When Cr1 Mn3 Nb2 Ni6 (C2/m) is calculated with r²SCAN, the net magnetization is 1.0 μB per atom.

When Co2 Fe1 Ga2 Ir2 Zn1 (P4mm) is calculated with r2SCAN+SOC, the net magnetization is 0.6 μB per atom.

We ran r2SCAN+D3(BJ) on Nb1 S2 Se4 V2 (P3m1) (spins ferromagnetic) (remark: doubtful) and found that its net magnetization is 0.3 μB per atom.

When Fe1 Mn2 Si1 (I4/mmm) is calculated with vdW-DF (remark: doubtful), the net magnetization is 0.5 μB per atom.

We ran TASK on Co4 Ge1 Si1 (Pmn2$_1$) and found that its net magnetization is 0.5 μB per atom.

We ran GGA-PBEsol on FeZnPb2O6 (R3) (+1.5% uniaxial strain along [0001]) and found that its net magnetization is 0.4 μB per atom.

When Cr1 O2 Sr1 (P4/mmm) (+2% biaxial strain in the (100) plane) is calculated with PBEsol+SOC, the net magnetization is 0.0 μB per atom.

We ran HSE on Mn2 Pd5 Sb1 (I4/mmm) and found that its net magnetization is 0.0 μB per atom.

When O6 Ru1 Sr1 Te1 (P312) (-0.75% biaxial strain in the (0001) plane) is calculated with r²SCAN, the net magnetization is 0.2 μB per atom.

We ran GGA-PBEsol on Gd2 Mo1 O2 (I4/mmm) (-1% uniaxial strain along [001]) and found that its net magnetization is 3.6 μB per atom.

We ran MS2 on Fe2 Mo1 (P6$_3$/mmc) (+0.75% biaxial strain in the (11-20) plane) and found that its net magnetization is 0.7 μB per atom.

When Fe5 Ni1 Re1 (R3m) is calculated with r²SCAN, the net magnetization is 2.1 μB per atom.

We ran HSE on L21 MnCo$_2$Ge (-1.6% biaxial strain in the (001) plane) and found that its net magnetization is 1.3 μB per atom. Measurements on unstrained MnCo2Ge (L21, Fm-3m) find a saturation moment per atom of 1.28 μB (spontaneous magnetisation at 4.2 or 5 K).

We ran LDA on L10 NiPt (+4.5% shear strain between [001] and [100]) and found that its net magnetization is 0.3 μB per atom. As measured, unstrained NiPt (disordered, Fm-3m) has a saturation moment per atom of 0.25 μB (disordered, vibrating sample magnetometer).

We ran HISS on PtCo3Al (Imm2) (on the lattice of PtCu3Al) and found that its net magnetization is 1.2 μB per atom.

We ran GGA-PBEsol on Cl6 Mo1 Zn1 (R$\bar{3}$) and found that its net magnetization is 0.2 μB per atom.

We ran optB88-vdW on La2FeAlO6 (C2/m) (+3% biaxial strain in the (001) plane, other dimensions held) and found that its net magnetization is 0.5 μB per atom.

When V3MnGa2C2 (P-6m2) is calculated with r²SCAN, the net magnetization is 0.3 μB per atom.

We ran SOGGA on Cs1 Gd1 O2 (P6$_3$/mmc) and found that its net magnetization is 1.8 μB per atom.

When Co7 Ta2 (C2/m) (on the lattice of Hf2Co7) is calculated with HSE (remark: doubtful: it relaxed to a cell whose proportions differ from the given one's by over 8%), the net magnetization is 1.4 μB per atom.

When Cu1 O2 Sn1 (C2/m) is calculated with HSE12, the net magnetization is 0.0 μB per atom.

We ran rSCAN on Sn1 Ti3 (Pm$\bar{3}$m) (on the lattice of Sc3Sn) and found that its net magnetization is 1.2 μB per atom.

We ran GGA-PBEsol on Fe6GaGe (P4/mmm) and found that its net magnetization is 1.7 μB per atom.

We ran LDA on Al1 Co4 Ru3 (Cm) (on the lattice of Co4Cu3Al) and found that its net magnetization is 0.3 μB per atom.

When FeCo2InN (P4/mmm) is calculated with HSE, the net magnetization is 0.9 μB per atom.

When Ni2 Rh1 W1 (P4/mmm) (on the lattice of TaRhNi2) is calculated with HSE, the net magnetization is 0.3 μB per atom.

When Co4 Cu1 Ti1 (F$\bar{4}$3m) is calculated with GGA-PBEsol (remark: doubtful), the net magnetization is 0.6 μB per atom.

When Ge4 Lu2 Mn1 Ni3 (P$\bar{4}$m2) is calculated with WC (remark: doubtful), the net magnetization is 0.2 μB per atom.

We ran r²SCAN on Co7 Ge1 Si6 (P4/mmm) and found that its net magnetization is 0.4 μB per atom.

We ran r2SCAN+SOC on TaCr2Ga (P4/mmm) and found that its net magnetization is 1.0 μB per atom.

We ran r²SCAN on Cs1 S2 Ti1 (R3m) and found that its net magnetization is 0.2 μB per atom.

When Fe3B2 (P4/mbm) (at 6 GPa) is calculated with LDA (VWN), the net magnetization is 0.9 μB per atom.